First-principles data

1. reaction chd* → cyclo[CH2CHCHCHCHCH]* + H* on Ru(0001) precovered with 1.3 PhEt per nm², 1.59 nm² cell, PhEt: ethylbenzene, chd: 1,3-cyclohexadiene: optB88-vdW//rev-vdW-DF2 (remark: the same calculation in rev-vdW-DF2 missed its lab check on clean surfaces' barriers; the clean surface's cell may differ in width) difference in gas-referenced transition-state energy between the covered and clean surfaces (covered − clean) 0.37 eV